Calculated properties

At the rVV10 level, P5 Ti4 (space group I4/m) shows a density of states N(E) averaged over approximately EF ± 0.4 eV of 0.462 states/eV per atom. At the DFT-PBEsol level, Fe substituting for Ni in NiIn2Te4 (space group I-4) (1 in 5) shows a density of states N(E) averaged over approximately EF ± 0.4 eV of 0.653 states/eV per atom, a spin polarisation in the vicinity of the Fermi level of -1.96 %, a total spin magnetic moment of the cell of 2.49 μ_B and a largest atomic spin magnetic moment of 3.000 μ_B. At the MS-PBEl level, bismuth replacing molybdenum in A15 Mo₃Ir (1 out of 24) shows a density of states N(E) averaged over approximately EF ± 0.4 eV of 1.003 states/eV per atom. At the DFT-r2SCAN level, Ca2 Co1 Ru1 Sn4 (space group Pm) shows a density of states N(E) averaged over approximately EF ± 0.4 eV of 0.528 states/eV per atom. At the DFT-r2SCAN level, neutral hafnium on the zirconium site in Hf2 S4 Te2 Zr1 (space group P3m1) (36-atom supercell) shows a density of states N(E) averaged over approximately EF ± 0.4 eV of 0.202 states/eV per atom. According to DFT-r2SCAN, In1 Mg2 Rh3 (space group P4/mmm) has a density of states N(E) averaged over approximately EF ± 0.4 eV of 0.426 states/eV per atom. At the DFT-PBEsol level, Al1 Au2 Ti5 (space group I4/mmm) shows a density of states N(E) averaged over approximately EF ± 0.4 eV of 1.045 states/eV per atom. According to DFT-PBEsol, silicon replacing aluminum (next to 9 Al and 3 Co) in Al2 Co1 Cu2 (space group R3m) (1 out of 14) has a density of states N(E) averaged over approximately EF ± 0.4 eV of 0.627 states/eV per atom, a spin polarisation in the vicinity of the Fermi level of -22.53 % and a largest atomic spin magnetic moment of 0.817 μ_B.